First-principles data

* Ta<sub>4</sub>WC<sub>2</sub>N<sub>3</sub> (space group #156): optB86b-vdW electronic DOS in a window of about ±0.4 eV centered on the Fermi energy 0.294 states/eV per atom
* Mn<sub>3</sub>P (space group #63), (001) slab, slab thickness = 6.9 Å: GGA-PBEsol (remark: not the ground state; doubtful) electronic DOS in a window of about ±0.2 eV centered on the Fermi energy 1.008 states/eV per atom, spin polarization near the Fermi level -5.65 %, largest single-site spin moment (m<sub>max</sub>) 2.866 μ_B